{"compound": "YAl3O6", "system": "(100) thin film, around 10 Å in thickness, indices relative to the ordered structure's axes, outermost Al exchanged for In", "method": "DFT (PBEsol)", "remark": "doubtful: the cells may differ in a second way, such as a distortion that only some of them made, so their differences needn't come from the stated change", "CBM depth below vacuum [eV]": 3.26}
{"compound": "InGaSSe", "space_group": "Pmn21", "system": "(100) surface, 7.8 Å film", "method": "HLE16", "CBM depth below vacuum [eV]": 5.46}
{"compound": "Zn3Sb2", "space_group": "P-1", "system": "(100) surface, 16.9 Å film", "method": "hybrid DFT (HSE06)", "CBM depth below vacuum [eV]": 3.92}
{"compound": "Ga2NP", "space_group": "Pmc21", "system": "(110) surface, 15.2 Å film", "method": "DFT (r2SCAN)", "CBM depth below vacuum [eV]": 4.11}